DFT results

formula & case & theory & remark & log10 k (s⁻¹) for barrier crossing from the adsorbed state, 400 °C & log10 k (s⁻¹) for barrier crossing from the adsorbed state, 600 °C & log10 k (s⁻¹) for barrier crossing from the adsorbed state, 800 °C & log10 k (s⁻¹) for barrier crossing from the adsorbed state, 1000 °C \\
\hline
bare Si(001)-(2×1) surface with rebonded SB steps & reaction Ge2H6(g) → Ge2H5* + H* (dissociative adsorption) at two neighbouring rebonded atoms at a step's foot (bare Si and bare Si), 4.73 nm² cell & transition-state theory on r²SCAN+rVV10 & this method missed its lab check on barriers; other bonds change too; the steps were kept buckled, though a level form with spins is lower in some methods & 11.3 & 11.5 & 11.7 & 11.7 \\